{"formula": "olivine-type InLiSiO4", "xc": "r2SCAN meta-GGA", "bulk modulus [GPa]": 112}
{"formula": "CuBaSi(210) surface", "sg": "P213", "xc": "DFT (PBEsol)", "surface energy [J/m2]": 0.83}
{"formula": "TaScN2(10-10) surface", "sg": "P63/mmc", "xc": "r2SCAN meta-GGA", "surface energy [J/m2]": 2.42}
{"formula": "BSe", "sg": "R3m", "xc": "HSE06+D3", "net moment [μB/atom]": 0.00}
{"formula": "Al2TiGe", "sg": "Cmcm", "xc": "r2SCAN meta-GGA", "net moment [μB/atom]": 0.00}
{"formula": "VAg2Na4Cl8", "sg": "I4/mmm", "xc": "r2SCAN+rVV10", "remark": "the magnetic order is undecided", "largest atomic moment [μB]": 2.49, "magnetisation [T]": 0.00, "lead of parallel spins over the best other order [meV per magnetic atom]": 0.0}
{"formula": "Cr16Bi3Ag3TlNaO56", "sg": "I4", "xc": "r2SCAN meta-GGA", "density [g/cm³]": 4.15, "cohesive energy [eV/atom]": 4.53}
{"formula": "Mn2YSi2", "sg": "I4/mmm", "xc": "r2SCAN meta-GGA", "volume [Å³/atom]": 15.8}